crystal & symmetry & case & theory & remark & hole mass (harmonic mean over directions) [m_e] \\
\hline
C28H26Sn2 & P-1 & - & HSE06+D3 & doubtful & 3.428 \\
KPtO6I & P312 & - & PBEsol & doubtful & 6.083 \\
HAlTeO5 & C2/c & - & r²SCAN & doubtful & 3.603 \\
ordered Hf0.75Ti0.25O2 & R-3m & - & WC & - & 0.740 \\
C10H20MgO12 & P-1 & at 0.5 GPa & HSE06+D3(BJ) & doubtful & 3.984 \\
sinoite (Si2N2O) & - & - & PBEsol & - & 2.333 \\
PNO2F6 & C2/m & - & r²SCAN+D3(BJ) & doubtful & 8.589 \\
Li2BaSiO4 & I-42m & - & PBEsol & doubtful & 1.181 \\
CFN & Imm2 & under 1 GPa & rSCAN & - & 3.066 \\
Be2Cd3Se4Te & Imm2 & - & PBEsol & doubtful & 0.238 \\
ordered Cd0.75Hg0.25S0.5Se0.5 & R3m & - & r²SCAN & - & 0.201 \\
bromoform (CHBr3) & P63 & - & vdW-DF-cx & doubtful & 6.139 \\
C10H12O8 & P-1 & under 2 GPa & rVV10 & doubtful & 4.434 \\
Cs2NaAlI6 & P-3m1 & - & PBEsol & - & 0.987 \\
KHCl2 & R-3m & - & LDA & doubtful & 1.809 \\
K2TlPO4 & Imm2 & under biaxial strain of -1.5% in the (001) plane & r²SCAN+D3(BJ) & doubtful & 1.325 \\